compound	symmetry	system	functional	remark	result
a-HfO2 (6.7 OH/nm²)	-	band of the Hf-Cl stretch of Cl bonded to Hf (the lower in wavenumber of 2 such; one mode per cell) at the reacting site after the step O-HfCl3* + H2O → O-HfCl2(OH)* + HCl (earlier: HfCl4 binds at O-H and loses Cl as HCl), in-plane cell area of 1.2 nm²	PBEsol	one small patch, and a learned potential made the glass; the product may have lower forms	mean length of the bonds involved in the stretch 2.429 Å
In at the coincidence boundary between Mo (110) and 3C-SiC (111) terminated by Si	-	areal solute density 1/0.84 nm⁻², commensurate 6:5 surface cells, θ = 19.5°, ε(SiC) = 2.3%, 0.2%	r2SCAN	this method missed its lab check; an idealized interface, with no sites tried inside the SiC	change in ideal work of separation per segregant atom, Rice-Wang thermodynamic model, segregant on the Mo fracture surface (negative if embrittling) -2.24 eV; W_sep(segregated) − W_sep(clean), solute on the Mo free surface -0.43 J/m²
rock-salt lead selenide	Fm-3m, #225	C dopant on a Pb site (C_{Pb}), under the most favourable growth conditions for the dopant, Δμ_C = 0 eV and Δμ_Pb = -1.33 eV relative to the elemental phases	r2SCAN+rVV10 with HSE06 band edges	not checked against measurements	E_f(q = +2, EF = E_VBM) 3.44 eV; formation energy ΔEf with the Fermi level at the center of the bandgap 4.16 eV
isolated Ge adatom on Mg(0001)	-	-	RPBE	not checked against measurements	adsorption energy relative to the free atom (negative = bound) -2.789 eV
nitrogen vacancy near the interface of silicon (111) with Si3N4	-	at a depth of 1.2 Å in amorphous Si3N4 from interface 1, 3-fold coordinated by Si	HSE06	one site in one model; one charge is only metastable; the defect moves or rebonds away from this site; this method missed its lab check	(+1/0) charge transition level above the Si VBM 1.73 eV; thermodynamic transition level (+1/0), energy below the conduction band minimum of Si -0.60 eV; ε(+1/0) − E_VBM, a-Si3N4 3.22 eV; energy from the +1/0 transition level up to the amorphous Si3N4 CBM 1.23 eV
the reaction N2H4* → NH2NH* + H* on Ru(10-15) precovered with 1.2 dmpd per nm²	-	1.69 nm² cell, dmpd: 2,4-dimethylpentadienyl	r2SCAN+rVV10//rev-vdW-DF2	the same calculation in rev-vdW-DF2 missed its lab check on clean surfaces' barriers	activation barrier relative to the adsorbed reactant 0.61 eV; reverse reaction barrier with respect to separately adsorbed products 1.39 eV
the fifth transition state in the aqueous cleavage of the Si-O bond of SiF3-OSi(OH)3 (a cluster model of SiO2) by F⁻	-	6 further explicit waters, etchant at 1 mol/L, associative path; at this point: Si-O breaks	B3LYP-D4/C-PCM	-	Si–O(leaving group) distance 2.490 Å; imaginary-mode frequency νi (magnitude) 66 cm⁻¹
hydroxylated α-Al2O3(0001) slab bearing 15.3 bridging OH per square nanometer of surface	-	band of the bend of OH bonded to two Al (the highest in wavenumber of 3 such; one mode per cell) at the reacting site after the step O-H* + SiPh(OMe)3 → O-SiPh(OMe)2* + MeOH, in-plane cell area of 1.4 nm²	rev-vdW-DF2	not checked against measurements; the product may have lower forms	IR intensity per cell from the dynamic dipole normal to the surface 1.3 km/mol